DFT results

According to PBEsol + Kubo-Greenwood, randomly located iridium vacancy defects (V_Ir) in orthorhombic iridium monosilicide [Pnma] (24% of Ir sites, equivalent to 12.0 per 100 total lattice sites, no thermal vibrations, isotropic average) (remark: not checked against measurements; over 15% unsure, as the sampled cells differ; the true value may be far higher, owing to localization; part may come from the host's own distortion; a cell changed shape, which a film might not allow) has a ρ0 of 556 μΩ·cm and a residual resistivity per unit defect concentration of 46 μΩ cm per % of sites.
At the LDA + Kubo-Greenwood on PBEsol geometries level, anti-site disordering in tetragonal titanium trialuminide [I4/mmm] (D0₂₂-type, degree of long-range order 0.00 on a scale from 0 (random) to 1 (ordered), no phonons, directionally averaged) (remark: not checked against measurements; a cell changed shape, which a film might not allow) shows a ρ0 of 113 μΩ·cm.
At the r2SCAN + Kubo-Greenwood on PBEsol geometries level, a random distribution of C on the N sublattice of cubic hafnium(III) nitride [Fm-3m] (6% of N sites, equivalent to 2.9 per 100 total lattice sites, no thermal vibrations, isotropic average) (remark: not checked against measurements) shows a ρ0 of 2.0 μΩ·cm and a residual resistivity per unit defect concentration of 0.69 μΩ cm per % of sites.
At the LDA + Kubo-Greenwood on PBEsol geometries level, a random distribution of P on the Ti sublattice of hexagonal titanium [P63/mmc] (concentration of 6.2 per 100 host sites, no thermal vibrations, isotropic average) (remark: not checked against measurements; many defects may have changed form on relaxing; a cell changed shape, which a film might not allow) shows a ρ0 of 140 μΩ·cm and a residual resistivity per unit defect concentration of 22 μΩ cm per % of sites.
According to LDA + Kubo-Greenwood on PBEsol geometries, a random distribution of P on the Al sublattice of cubic aluminium [Fm-3m] (concentration of 12.0 per 100 host sites, no thermal vibrations, isotropic average) (remark: not checked against measurements) has a ρ0 of 25.8 μΩ·cm and a residual resistivity per unit defect concentration of 2.1 μΩ cm per % of sites.
According to PBEsol + Kubo-Greenwood, hydrogen atoms inserted at random interstitial positions in hexagonal elemental ruthenium [P63/mmc] (concentration of 6.2 per 100 host sites, no thermal vibrations, isotropic average) (remark: not checked against measurements) has a ρ0 of 1.9 μΩ·cm and a residual resistivity per unit defect concentration of 0.30 μΩ cm per % of sites.
According to r2SCAN + Kubo-Greenwood on PBEsol geometries, a random distribution of B on the N sublattice of trigonal tantalum heminitride [P-3m1] (36% of N sites, equivalent to 12.1 per 100 total lattice sites, no thermal vibrations, isotropic average) (remark: not checked against measurements) has a ρ0 of 25.7 μΩ·cm and a residual resistivity per unit defect concentration of 2.1 μΩ cm per % of sites.
According to PBEsol + Kubo-Greenwood, a random distribution of Pt on the Ni sublattice of orthorhombic nickel monosilicide [Pnma] (12% of Ni sites, equivalent to 6.2 per 100 total lattice sites, no thermal vibrations, isotropic average) (remark: not checked against measurements; the extrapolation to zero broadening is over 20% unsure) has a ρ0 of 12.4 μΩ·cm and a residual resistivity per unit defect concentration of 2.0 μΩ cm per % of sites.